With r2SCAN, we obtain for V2RhIr (space group Cmmm) a mean Bader charge on vanadium atoms of 1.14 e, a mean Bader charge on rhodium atoms of -0.94 e and a mean Bader charge on iridium atoms of -1.33 e. With r2SCAN+rVV10, we obtain for Ba₂N₂Te (space group C2/m, No. 12) a mean Bader charge on barium atoms of 1.39 e, a mean Bader charge on nitrogen atoms of -0.70 e and a mean Bader charge on tellurium atoms of -1.38 e. With r2SCAN, we obtain for ordered Sn₀.₈Ge₀.₂S (space group I4, No. 79) a mean Bader charge on tin atoms of 1.05 e, a mean Bader charge on germanium atoms of 0.86 e and a mean Bader charge on sulfur atoms of -1.01 e. Calculations on (H₆IO₆)(HSO₄) (space group P-1, No. 2) with r2SCAN+rVV10 yield a mean Bader charge on hydrogen atoms of 0.66 e, a mean Bader charge on sulfur atoms of 4.06 e, a mean Bader charge on iodine atoms of 3.69 e and a mean Bader charge on oxygen atoms of -1.24 e. Calculations on Ag8Se (space group I4/mmm) with r2SCAN yield a mean Bader charge on silver atoms of 0.07 e and a mean Bader charge on selenium atoms of -0.57 e. With r2SCAN+rVV10, we obtain for C₁₂H₂₄Cl₂CuMn₂N₄O₈ (space group P-1, No. 2) a mean Bader charge on nitrogen atoms of -1.15 e, a mean Bader charge on hydrogen atoms of 0.18 e, a mean Bader charge on copper atoms of 1.05 e, a mean Bader charge on manganese atoms of 1.49 e, a mean Bader charge on carbon atoms of 0.68 e and a mean Bader charge on oxygen atoms of -1.29 e. With r2SCAN, we obtain for gallium chromium selenide (GaCrSe₃) (space group Pnma, No. 62) a mean Bader charge on gallium atoms of 1.07 e, a mean Bader charge on chromium atoms of 1.28 e and a mean Bader charge on selenium atoms of -0.78 e. Calculations on ZrPdAs2 (space group P4/nmm) with r2SCAN yield a mean Bader charge on zirconium atoms of 1.70 e, a mean Bader charge on palladium atoms of -0.29 e and a mean Bader charge on arsenic atoms of -0.70 e. Calculations on erbium osmium germanide (Er₃Os₄Ge₁₃) (space group Pm-3n, No. 223) with r2SCAN yield a mean Bader charge on erbium atoms of 1.70 e, a mean Bader charge on osmium atoms of -1.02 e and a mean Bader charge on germanium atoms of -0.08 e. Calculations on BiTiGeO₆ (space group P-31c, No. 163) with r2SCAN yield a mean Bader charge on bismuth atoms of 2.30 e, a mean Bader charge on titanium atoms of 2.35 e, a mean Bader charge on germanium atoms of 2.56 e and a mean Bader charge on oxygen atoms of -1.20 e. With r2SCAN, we obtain for Y₂S₃ (yttrium sulfide) (space group Pnma, No. 62) a mean Bader charge on yttrium atoms of 2.02 e and a mean Bader charge on sulfur atoms of -1.35 e. With r2SCAN+rVV10, we obtain for IrF5 (space group C2/c) a mean Bader charge on iridium atoms of 2.49 e and a mean Bader charge on fluorine atoms of -0.50 e.